{"compound": "*(CH3)2NNH2 → *CH3N(CH2)NH2 + *H on Ir(111) predosed with chlorine to 7.8 atoms nm⁻²", "system": "1.03 nm² of surface per periodic cell", "method": "rev-vdW-DF2", "remark": "the search may have missed a lower arrangement of the layer", "C–H distance in the transition state, breaking bond [Å]": 1.43, "magnitude of the TS imaginary frequency with the slab atoms held fixed [cm-1]": 684, "net Bader charge of the adsorbate at the transition state [e]": 0.44, "zero-point energy contribution to the forward activation barrier [eV]": -0.14}
{"compound": "step Rh(acac)(CO)2* → Rh(CH3C(O)CHC(CH2)O)(CO)2* + H* on the (211) surface of rhodium precovered with 7.9 NH species per square nanometre", "system": "1.78 nm² cell, acac: acetylacetonate", "method": "rev-vdW-DF2", "C–H distance in the transition state, breaking bond [Å]": 1.68, "magnitude of the TS imaginary frequency with the slab atoms held fixed [cm-1]": 964, "net Bader charge of the adsorbate at the transition state [e]": -0.84, "zero-point energy contribution to the forward activation barrier [eV]": -0.17}
{"compound": "*CH3CH2I → *CH2CH2I + *H on Ru(0001) predosed with fluorine to 11.8 atoms nm⁻²", "system": "1.02 nm² of surface per periodic cell", "method": "rev-vdW-DF2", "remark": "the barrier may be far too high, as the path may not begin at the reactant's lowest pose", "C–H distance in the transition state, breaking bond [Å]": 1.81, "magnitude of the TS imaginary frequency with the slab atoms held fixed [cm-1]": 524, "net Bader charge of the adsorbate at the transition state [e]": 0.41, "zero-point energy contribution to the forward activation barrier [eV]": -0.14}
{"compound": "CH3OH(a) → CH2OH(a) + H(a) on the Al-terminated (10-11) face of Ni2Al3", "method": "rev-vdW-DF2", "C–H distance in the transition state, breaking bond [Å]": 1.51, "magnitude of the TS imaginary frequency with the slab atoms held fixed [cm-1]": 1308, "net Bader charge of the adsorbate at the transition state [e]": -0.95, "zero-point energy contribution to the forward activation barrier [eV]": -0.20}
{"compound": "CH2CCHCCH(a) → CH2CCHCC(a) + H(a) on the Al-terminated (100) face of NiAl", "method": "rev-vdW-DF2", "C–H distance in the transition state, breaking bond [Å]": 1.67, "magnitude of the TS imaginary frequency with the slab atoms held fixed [cm-1]": 796, "net Bader charge of the adsorbate at the transition state [e]": -3.24, "zero-point energy contribution to the forward activation barrier [eV]": -0.17}
{"compound": "reaction MoCp(CO)2(NO)* → Mo(cyclo[CCHCHCHCH])(CO)2(NO)* + H* on Mo(110) precovered with 9.1 NH per nm²", "system": "1.75 nm² of surface per periodic cell", "method": "rev-vdW-DF2", "remark": "the layer has a lower arrangement that the search missed; the barrier may be too high, as the path starts above the reactants' lowest state", "C–H distance in the transition state, breaking bond [Å]": 1.43, "magnitude of the TS imaginary frequency with the slab atoms held fixed [cm-1]": 961, "net Bader charge of the adsorbate at the transition state [e]": -2.41, "zero-point energy contribution to the forward activation barrier [eV]": -0.16}
{"compound": "CH2CHCH2* → CH2CHCH* + H* on the Ni-terminated (100) surface of δ-Ni2Si (b < a < c setting) with 5.7 SiCl/nm² preadsorbed", "system": "1.05 nm² of surface per periodic cell", "method": "rev-vdW-DF2", "remark": "the layer rearranges into a higher form than its reference, and a lower one may exist", "C–H distance in the transition state, breaking bond [Å]": 1.87, "magnitude of the TS imaginary frequency with the slab atoms held fixed [cm-1]": 657, "net Bader charge of the adsorbate at the transition state [e]": -0.24, "zero-point energy contribution to the forward activation barrier [eV]": -0.15}